First-principles data

K2NiF4-type dicalcium germanate (I4/mmm, No. 139), -0.75% isotropic strain within the (100) plane
functional: PBEsol
average electron effective mass: 0.44 m_0

Ga2AlP2As (Pmm2)
functional: PBEsol
average electron effective mass: 0.32 m_0